unsupported (011) nanosheet comprising 3 cationic layers of m-HfO2 (P21/c), without adsorbed species
functional: one-shot HSE06 on r2SCAN+rVV10 orbitals and geometries
remark: this method missed its lab check; the k-mesh can miss a band edge
ionisation energy I from bulk Ev at the face with higher E_vac: 7.94 eV
bulk-referenced ionization potential on the side with the lower vacuum level: 7.29 eV

unsupported (100) nanosheet comprising 6 cationic layers of m-ZrO2 (P21/c), with 2 NH in place of 2 O per face in a 28 Å² surface unit cell
functional: r2SCAN+rVV10
remark: the same calculation in HSE06 missed its lab check; sensitive to the arrangement of H; the k-mesh can miss a band edge
ionization energy (IE) from the bulk VBM to the mean vacuum level of the two faces: 6.16 eV

free-standing Hf0.5Zr0.5O2 slab (parent phase: tetragonal P42/nmc, orientation: (001), cation layers: 6), indexed with a = 3.6 Å, b = 3.6 Å, c = 5.2 Å, alternating Hf/Zr planes, -3% in-plane biaxial strain, unpassivated
functional: r2SCAN+rVV10
remark: not checked against measurements; the k-mesh can miss a band edge
average ionization potential of the two surfaces: 8.00 eV
mean of the top- and bottom-surface EAs: 3.64 eV
calculated VBM–CBM gap (counting any surface states): 4.36 eV

unsupported (10-10) nanosheet of 6 cation layers taken from the wurtzite polymorph of ZnO (P6_3mc), 2×1 cell, with 1 × (O replaced by 2 F) on each face per 34 Å² cell
functional: r2SCAN+rVV10
remark: the same calculation in HSE06 missed its lab check; the k-mesh can miss a band edge
ionization energy (IE) from the bulk VBM to the mean vacuum level of the two faces: 7.06 eV

a free-standing (001) film of 6 cation layers cut from brookite (Pbca) TiO2, indexed on a 9.2 × 5.4 × 5.1 Å cell, with 3 H2O taken up on each face per 50 Å² cell
functional: one-shot HSE06 on r2SCAN+rVV10 orbitals and geometries
remark: this method missed its lab check; sensitive to the arrangement of H; the k-mesh can miss a band edge
ionization energy (IE) from the bulk VBM to the mean vacuum level of the two faces: 7.60 eV

5-cation-layer α-Al2O3(11-20) slab (corundum, R-3c) in vacuum, clean slab, indexed to a 4.8 × 4.8 × 13.0 Å bulk cell
functional: r2SCAN+rVV10
remark: the same calculation in HSE06 missed its lab check; the k-mesh can miss a band edge
ionization energy (IE) from the bulk VBM to the mean vacuum level of the two faces: 8.84 eV